DFT results

At the rev-vdW-DF2 level, the band of the O-H stretch of weakly hydrogen-bonded OH bonded to Si (one mode per cell) at the reacting site after the step O-H* + SiH3(NiPr2) → O-SiH3* + HNiPr2 on amorphous SiO2 with 4.1 OH/nm² (1.5 nm² cell) (remark: one small patch, and a learned potential made the glass; the product may have lower forms) shows an average interatomic distance in the bonds that stretch of 0.976 angstrom.